Calculated properties

At the RPBE//rev-vdW-DF2 level, HCOOH(ads) → CHOH(ads) + O(ads) on Mo(321) at a Cl precoverage of 7.2 nm⁻² (1.11 nm² cell) (remark: the layer rearranges into a higher form than its reference, and a lower one may exist; any barrier to entering the layer is left out) shows an energy of the transition state relative to the gas-phase reactant of 0.76 eV. At the RPBE//rev-vdW-DF2 level, the reaction Ir(CH2CHCHCH2)(Cp)* → Ir(CH2CHCCH2)(Cp)* + H* on Ir(211) precovered with 7.7 CO per nm² (1.82 nm² cell) shows an energy of the transition state relative to the gas-phase reactant of 1.40 eV. According to rev-vdW-DF2, the reaction Ru(cymene)(chd)* → Ru(cymene)* + chd* on Ru(0001) precovered with 10.1 H per nm² (1.59 nm² cell, chd: 1,3-cyclohexadiene, cymene: p-cymene) (remark: this method missed its lab check on clean surfaces' barriers; the layer rearranges into a higher form than its reference, and a lower one may exist; the search may have missed a lower arrangement of the layer; the path may rise further; any barrier to entering the layer is left out; only an estimate, as no saddle converged) has an energy of the transition state relative to the gas-phase reactant of -0.20 eV. At the optB88-vdW//rev-vdW-DF2 level, HCOOH(ad) → HCOO(ad) + H(ad) on EtCp/Rh(211) (EtCp precoverage 1.7 × 10¹⁴ cm⁻²) (1.78 nm² cell) (remark: the same calculation in rev-vdW-DF2 missed its lab check on clean surfaces' barriers; any barrier to entering the layer is left out) shows an energy of the transition state relative to the gas-phase reactant of -0.80 eV.